DFT results

Within r2SCAN, La2FeRhGe4 (Amm2) (-0.75% biaxial strain in the (010) plane) is found to have an E(ε) − E(0) of 1.345 meV/atom and an average of the two in-plane principal stresses (tension taken as positive) of -1.389 GPa.
Within r2SCAN, Cd3HgS2Se2 (R3m) ((11-20) in-plane biaxial strain of +1.6%) is found to have an E(ε) − E(0) of 3.288 meV/atom and an average of the two in-plane principal stresses (tension taken as positive) of 1.314 GPa.
Within rev-vdW-DF2, monoclinic Ba2BiTaO6 (+2% uniaxial deformation along [100]) is found to have an E(ε) − E(0) of 3.457 meV/atom and a uniaxial stress (+ tensile, − compressive) of 3.205 GPa.
Within PET-MAD-S 1.6 (machine-learned potential), CaYSe2 (R-3m) (+4.5% biaxial strain in (0001), no Poisson relaxation) is found to have an E(ε) − E(0) of 41.72 meV/atom and an average of the two in-plane principal stresses (tension taken as positive) of 5.429 GPa.